Formula & Space group & Case & Functional & Remark & Result \\
\hline
rhombohedral KNdTe2 & R-3m, #166 & (11-20) surface, film thickness 4.6 Å & PBEsol & - & avg. NN distance rNN 3.111 Å; distance between the top and bottom atomic planes of the slab 2.541 Å; closest atom–atom distance 2.990 Å \\
NiAs-type SnCu & - & (10-10) surface, film thickness 3.6 Å & r²SCAN & - & avg. NN distance rNN 2.541 Å; distance between the top and bottom atomic planes of the slab 1.791 Å; closest atom–atom distance 2.502 Å \\
L10 PtNi & - & (110) surface, film thickness 7.6 Å & PBEsol & - & avg. NN distance rNN 2.552 Å; distance between the top and bottom atomic planes of the slab 5.614 Å; closest atom–atom distance 2.528 Å \\
monoclinic SrVN2 & P21/c, #14 & (010) surface, film thickness 11.0 Å & PBEsol & - & avg. NN distance rNN 1.962 Å; distance between the top and bottom atomic planes of the slab 9.635 Å; closest atom–atom distance 1.706 Å \\
η-AuSn4 & Ccce & (001) surface, 13.1 Å film & PBE & - & avg. NN distance rNN 2.836 Å; distance between the top and bottom atomic planes of the slab 12.16 Å; closest atom–atom distance 2.754 Å \\
orthorhombic Ba2Sn & Pnma, #62 & (010) surface, film thickness 8.3 Å & PBEsol & - & avg. NN distance rNN 3.378 Å; distance between the top and bottom atomic planes of the slab 6.657 Å; closest atom–atom distance 3.327 Å \\
rhombohedral In4GaP2As3 & R3m, #160 & (11-20) surface, film thickness 6.3 Å & PBEsol & - & avg. NN distance rNN 2.528 Å; distance between the top and bottom atomic planes of the slab 4.879 Å; closest atom–atom distance 2.357 Å \\
PdCoO2 delafossite & - & (11-20) surface, film thickness 7.2 Å & PBE & - & avg. NN distance rNN 1.903 Å; distance between the top and bottom atomic planes of the slab 5.686 Å; closest atom–atom distance 1.848 Å \\
monoclinic WTiMoS6 & Cm, #8 & free-standing 2D crystal, 1-layer & PBE+D3(BJ) & - & avg. NN distance rNN 2.396 Å; thickness d from the bottommost to the topmost atom 3.207 Å; length of lattice vector a 3.194 Å; lattice parameter b 16.69 Å \\
trigonal CdHgSTe & P3m1, #156 & (11-20) surface, film thickness 6.6 Å & PBEsol & - & avg. NN distance rNN 2.552 Å; distance between the top and bottom atomic planes of the slab 4.991 Å; closest atom–atom distance 2.455 Å \\
Sb4Se3Te3 & C2/m & (010) surface, 8.3 Å film & PBEsol & - & avg. NN distance rNN 2.679 Å; distance between the top and bottom atomic planes of the slab 8.222 Å; closest atom–atom distance 2.562 Å \\
rutile molybdenum dioxide & - & (001) surface, film thickness 4.8 Å & PBE & doubtful: the cells may differ in a second way, such as a distortion that only some of them made, so their differences needn't come from the stated change & avg. NN distance rNN 1.881 Å; closest atom–atom distance 1.865 Å \\
orthorhombic GaAl4Sb5 & Imm2, #44 & (100) surface, film thickness 4.4 Å & PBEsol & - & avg. NN distance rNN 2.618 Å; distance between the top and bottom atomic planes of the slab 2.763 Å; closest atom–atom distance 2.600 Å \\
orthorhombic LiYAlSi2 & Imm2, #44 & (100) surface, film thickness 8.1 Å & PBE & - & avg. NN distance rNN 2.610 Å; distance between the top and bottom atomic planes of the slab 6.452 Å; closest atom–atom distance 2.341 Å \\
tetragonal PbSi2Ge3 & I-4m2, #119 & (100) surface, film thickness 6.2 Å & PBE & - & avg. NN distance rNN 2.558 Å; distance between the top and bottom atomic planes of the slab 4.654 Å; closest atom–atom distance 2.434 Å \\
hexagonal ZrNiAl & P-62m, #189 & (10-10) surface, film thickness 5.9 Å & PBEsol & - & avg. NN distance rNN 2.513 Å; distance between the top and bottom atomic planes of the slab 4.500 Å; closest atom–atom distance 2.400 Å \\
tetragonal YScPb & I4/mmm, #139 & (100) surface, film thickness 9.0 Å & PBE & - & avg. NN distance rNN 3.138 Å; distance between the top and bottom atomic planes of the slab 6.936 Å; closest atom–atom distance 3.089 Å \\
Ag4WO4 & I4/mmm & (001) surface, 7.3 Å film & r²SCAN & - & avg. NN distance rNN 2.109 Å; distance between the top and bottom atomic planes of the slab 5.104 Å; closest atom–atom distance 1.878 Å \\
PbSnTe2 & - & (110) film, about 10 Å thick ({100} on the underlying cubic axes), with Zn for the outermost Sn & PBEsol & - & avg. NN distance rNN 3.026 Å; thickness d from the bottommost to the topmost atom 6.373 Å; substituent–host NN distance in the slab 2.740 Å \\
monoclinic copper diphosphide & P21/c, #14 & (001) surface, film thickness 7.0 Å & PBE & - & avg. NN distance rNN 2.214 Å; distance between the top and bottom atomic planes of the slab 5.910 Å; closest atom–atom distance 2.150 Å \\
α-germanium monoselenide & - & free-standing 2D crystal, 2 monolayers & rev-vdW-DF2 & - & avg. NN distance rNN 2.554 Å; thickness d from the bottommost to the topmost atom 8.121 Å; average interlayer distance d 5.544 Å \\
2H-lead(II) iodide & P-3m1, #164 & free-standing 2D crystal, 3 monolayers & PBE+D3(BJ) & - & avg. NN distance rNN 3.240 Å; thickness d from the bottommost to the topmost atom 17.78 Å; average interlayer distance d 6.992 Å \\
tetragonal ZrHfSe4 & I-4m2, #119 & (100) surface, film thickness 7.9 Å & PBEsol & - & avg. NN distance rNN 2.544 Å; distance between the top and bottom atomic planes of the slab 6.425 Å; closest atom–atom distance 2.465 Å \\
orthorhombic VSnO4 & Cmmm, #65 & (100) surface, film thickness 13.0 Å & PBEsol & - & avg. NN distance rNN 1.900 Å; distance between the top and bottom atomic planes of the slab 12.85 Å; closest atom–atom distance 1.744 Å \\
AlGaN2 & R-3m & (10-10) surface, 3.4 Å film & PBE & - & avg. NN distance rNN 1.917 Å; distance between the top and bottom atomic planes of the slab 2.257 Å; closest atom–atom distance 1.859 Å \\
hexagonal LiIr & P-6m2, #187 & (11-20) surface, film thickness 7.9 Å & PBEsol & - & avg. NN distance rNN 2.557 Å; distance between the top and bottom atomic planes of the slab 7.276 Å; closest atom–atom distance 2.472 Å \\
monoclinic cadmium tetraphosphide & P21/c, #14 & (010) surface, film thickness 5.1 Å & PBEsol & - & avg. NN distance rNN 2.224 Å; distance between the top and bottom atomic planes of the slab 3.631 Å; closest atom–atom distance 2.078 Å \\
SnTeSe & - & free-standing 2D crystal & PBE & - & avg. NN distance rNN 2.814 Å; thickness d from the bottommost to the topmost atom 3.600 Å; length of lattice vector a 6.945 Å; lattice parameter b 12.02 Å; Te–neighbour distance averaged over the 3 closest atoms 2.956 Å; Se–neighbour distance averaged over the 3 closest atoms 2.769 Å \\
trigonal GeSiC & P3m1, #156 & (11-20) surface, film thickness 5.0 Å & PBEsol & - & avg. NN distance rNN 1.962 Å; distance between the top and bottom atomic planes of the slab 4.693 Å; closest atom–atom distance 1.814 Å \\
monoclinic KSb & P21/c, #14 & (010) surface, film thickness 7.1 Å & PBE & - & avg. NN distance rNN 3.147 Å; distance between the top and bottom atomic planes of the slab 5.765 Å; closest atom–atom distance 2.736 Å \\
PdSb2 & Pa-3 & (111) surface, 11.2 Å film & PBEsol & - & avg. NN distance rNN 2.665 Å; distance between the top and bottom atomic planes of the slab 10.12 Å; closest atom–atom distance 2.619 Å \\
barite-type barium selenate & - & (100) surface, film thickness 9.2 Å & PBE & - & avg. NN distance rNN 1.835 Å; distance between the top and bottom atomic planes of the slab 7.346 Å; closest atom–atom distance 1.642 Å \\